Calculated properties

We ran revPBE on silica (space group P6<sub>3</sub>22) (+1.2% biaxial strain in the (0001) plane) and found that its calculated E<sub>g</sub> is 6.36 eV. When unstrained SiO2 (quartz, P3121) is measured, the band gap is 9.0 eV (approximate).

We ran PBE on Cr2VAs2I2 (space group C2/m) and found that its calculated E<sub>g</sub> is 0.00 eV.

We ran HSE06@PBE on Ca3PbF8 (space group Cmmm) (-1.5% biaxial strain in the (001) plane) and found that its calculated E<sub>g</sub> is 6.52 eV.

When Sn2GeSiO8 (space group I-4) is calculated with HSE06@PBE, the calculated E<sub>g</sub> is 3.40 eV.